Compound; Symmetry; System; Method; Remark; Result
Ti6Ta2Mo; P-3; -; r2SCAN; -; E_form 0.02 eV per atom
tetragonal Al3RhRu2(110) slab; P4/mmm, no. 123; 8.4 Å film; r2SCAN+D3(BJ); -; density of states within about 0.2 eV of the Fermi energy 0.669 states/eV per atom
SrCaZn2O4; Pmn21; -; r2SCAN; -; "theoretical density 5.175 g cm⁻³; mean distance to the closest neighbouring atom 2.094 Å; lattice parameter a 3.267 Å; cell length b 5.745 Å; lattice constant c 11.03 Å; mean separation ⟨d⟩ between strontium and its 7 closest neighbors 2.566 Å"
tetragonal BaCu5P2Pd; P4/mmm, no. 123; neutral P-on-Pd antisite (P_Pd), 36-atom cell, from the pure elements; HSE06; doubtful: it includes the strain energy of another functional's geometry; formation enthalpy 0.03 eV
monoclinic AlGaS2Se(010) slab; Cm, no. 8; 5.6 Å film; HSE06; doubtful: the cells may differ in a second way, such as a distortion that only some of them made, so their differences needn't come from the stated change; CBM depth below vacuum 3.73 eV
hexagonal CN2Nb2W(11-20) slab; P-6m2, no. 187; 5.9 Å film; r2SCAN+SOC; -; calculated VBM–CBM gap 0.00 eV
trigonal ordered GaP0.875As0.125; P3m1, no. 156; neutral P-site vacancy (V_P) (site 6 of 7), 48-atom cell, from the pure elements; r2SCAN; doubtful; formation enthalpy 3.94 eV
cubic MgNi4Pr; F-43m, no. 216; neutral Mg-on-Ni antisite (Mg_Ni), 24-atom cell; mBEEF; doubtful: the cells may be in different spin or electronic states, so their differences needn't come from the stated change; "density of states within about 0.4 eV of the Fermi energy 0.924 states/eV per atom; DOS spin polarization near E_F 56.51 %"
rhombohedral ordered In0.5Al0.5Se(11-20) slab; R3m, no. 160; 3.7 Å film; r2SCAN; -; surface formation energy 0.09 J m⁻²
tetragonal Al4La2Pd3Pt; P-4m2, no. 115; Ni replacing Al (Ni_Al) (site 2 of 3), 1 in 16; HSE06; -; density of states within about 0.4 eV of the Fermi energy 0.584 states/eV per atom
SrCuInSe3; Cmcm; -; PET-OMat-S (machine-learned potential); -; volume per atom 24.1 A^3/atom
MgHfNiZn; F-43m; (110) surface, 11.1 Å film; r2SCAN+rVV10; -; E_vac − E_F 4.15 eV
orthorhombic Se2TeY2(010) slab; Immm, no. 71; 8.4 Å film; HSE06; -; CBM depth below vacuum 3.41 eV
NiRh3Ag2Cu6; I4mm; -; SevenNet-0 (machine-learned potential); -; "speed of sound (shear waves, polycrystal) 2.076 km s⁻¹; θ_D from elastic constants 292.6 K"
Au5Co; -; (101) slab, about 11 Å thick ({331} on the underlying cubic axes); HSE12; -; magnetization M 0.37 μB per atom
A15 triniobium germanide; -; Zn replacing Ge (Zn_Ge), 1 in 8; r2SCAN; -; density of states within about 0.4 eV of the Fermi energy 1.071 states/eV per atom